Calculated properties

r²SCAN gives Ca3Zn2Sn [Cmmm] an elastic constant (C44) of 36.9 GPa, an elastic constant (C55) of 38.3 GPa and an elastic constant (C66) of 7.0 GPa.
r²SCAN predicts that orthorhombic MgGaON [Pca2_1, orthorhombic] has an elastic constant (C44) of 63.3 GPa, an elastic constant (C55) of 77.2 GPa and an elastic constant (C66) of 66.7 GPa.
r²SCAN gives Ba7Pt5 [C2/m] an elastic constant (C11) of 51.8 GPa, an elastic constant (C12) of 26.5 GPa, an elastic constant (C13) of 22.1 GPa, an elastic constant (C22) of 53.7 GPa, an elastic constant (C23) of 18.9 GPa and an elastic constant (C33) of 48.7 GPa.
r²SCAN gives tetragonal YAgGa2Al [I-4m2, tetragonal] an elastic constant (C11) of 154 GPa, an elastic constant (C12) of 51.6 GPa, an elastic constant (C13) of 56.5 GPa, an elastic constant (C33) of 185 GPa, an elastic constant (C44) of 62.4 GPa and an elastic constant (C66) of 47.6 GPa.